We ran r2SCAN on Sn3Si4C3 (P1) and found that its lattice parameter a is 3.291 angstrom, its unit-cell parameter b is 5.076 angstrom and its c-axis length is 10.27 angstrom.
When a (001)-oriented Ti3B3N surface (Cmcm) (6.0 Å slab) is calculated with PET-MAD-S 1.6 (machine-learned potential), the surface energy γ is 3.52 J/m2.
We ran HSE06 on a (001)-oriented MnNiGe surface (Pnma) (10.5 Å slab) and found that its vacuum work function is 4.43 eV.
We ran r2SCAN on silver-site gold in HfZrAg (P4/nmm) (1 out of 8) and found that its DOS near EF (about ±0.4 eV) is 0.891 states/eV per atom.
We ran PBEsol on the (110) surface of Heusler MnRu2Ga (Fm-3m) (4.2 Å film) (remark: not the ground state) and found that its surface energy γ is 2.47 J/m2.
We ran PBEsol on a neutral copper-site vacancy (13-fold site) in Hf5Cu3 (P4/mmm) (32-atom supercell) and found that its DOS near EF (about ±0.4 eV) is 0.773 states/eV per atom.
We ran HSE06 on Zn substituting for Cd (site 1 of 4) in Cd6S5Se (R3) (1 in 12) and found that its computed largest spacing between adjacent energy levels near the Fermi level is 2.119 eV and its computed occupied-unoccupied gap is 2.119 eV.
When Mn substituting for Hf in HfCuSn (P4/nmm) (1 in 8) is calculated with PBEsol (remark: doubtful), the DOS near EF (about ±0.4 eV) is 0.612 states/eV per atom, the total spin magnetic moment of the cell is 0.222 Bohr magnetons and the maximum atom-resolved spin moment is 0.193 Bohr magnetons.
When a (100)-oriented SrGeV2O8 surface (C2/m) (8.4 Å slab) is calculated with HSE06, the average nearest-neighbor distance ⟨dNN⟩ is 1.740 angstrom, the z_max − z_min of the slab's atomic positions is 7.663 angstrom and the minimum distance between any two atoms is 1.597 angstrom.
We ran r2SCAN on a (100)-oriented LaZn4 surface (Cmcm) (12.5 Å slab) (remark: doubtful) and found that its DOS near EF (about ±0.2 eV) is 0.595 states/eV per atom.
When W substituting for Sn in fluorite-type PtSn2 (Fm-3m) (1 in 16) is calculated with BEEF-vdW (remark: doubtful), the substitution energy E_sub is 2.33 eV.
When neutral hydrogen at an interstitial site in CsK2ScP2O8 (P-3m1) (28-atom supercell) is calculated with r2SCAN (remark: doubtful), the total spin magnetic moment of the cell is 1 Bohr magnetons.
When iridium-site platinum in Ru3Ir2Co (P-3m1) (25% Pt substitution) is calculated with LDA, the DOS near EF (about ±0.4 eV) is 1.160 states/eV per atom, the spin polarization ratio near the Fermi energy is -2.82 %, the total spin magnetic moment of the cell is 1.732 Bohr magnetons and the maximum atom-resolved spin moment is 0.949 Bohr magnetons.
We ran HSE06 on MnCr2TeO8 (Cmmm) (remark: not the ground state; doubtful: it includes the strain energy of another functional's geometry) and found that its formation enthalpy is -1.69 eV atom⁻¹.
We ran r2SCAN on magnesium-site iron in MgSiO3 ilmenite (1 out of 8) and found that its lattice parameter a is 4.735 angstrom, its c-axis length is 13.62 angstrom, its ⟨dNN⟩ (dopant site, 6-fold coordination) is 2.119 angstrom and its change in average atomic volume is 0.607 %.
When a neutral sulfur-site vacancy (site 7 of 8) in NbWS4 (R3m) (36 atoms per supercell, pure elements as reference) is calculated with rVV10, the formation enthalpy is 3.54 eV.